Computed values

Fe2PtPd (P4/mmm), -3% biaxial strain in the (100) plane, other dimensions held
functional: GGA-PBEsol
magnetization M: 1.59 Bohr magnetons per atom

Nb2CN (#74)
functional: GGA-PBEsol
density of states within about 0.4 eV of the Fermi energy: 0.375 states/eV per atom